aqueous reaction Si(OSiH3)(OH)2-CH3 + H2O (Si–C cleavage, low-k organosilicate cluster model), 3 further explicit waters, in pure water, a second alternative to the lowest path found, dissociative path by LC-ωPBE-D3(BJ)/SMD//B3LYP-D4 (remark: this method missed its lab check; rough, as a constrained structure stands in for a saddle) → Gibbs energy barrier at 25 °C (largest rise from the reactants or any minimum reached first) 207.8 kJ/mol
hydrolytic cleavage of the boron–oxygen bond of the B2O3 model compound B(OH)2-OB(OH)2 by H2O in an aqueous medium, neat H₂O, 3 added explicit H₂O, associative route other than the lowest-lying one located by ωB97M-V/SMD//B3LYP-D4 (remark: this method missed its lab check) → Gibbs energy barrier at 25 °C (largest rise from the reactants or any minimum reached first) 49.2 kJ/mol